Calculated properties

r2SCAN meta-GGA predicts that the (Ba_Hf–C_O) defect complex in monoclinic HfO2 in #14 (remark: the host may rearrange around Ba_Hf–C_O(+6); Ba_Hf–C_O(+6) may not be converged) has a metastable E(5+/6+) - E_VBM of -0.22 eV.

r2SCAN meta-GGA predicts that the (v_O–H_i) defect complex in rhombohedral perovskite AlLaO3 (remark: the atom fills the vacancy) has a metastable E(+/2+) - E_VBM of -0.74 eV.